First-principles data

InGa3P4 in Pm, at 3 GPa by PBE0 -> V/N 21 Å3/atom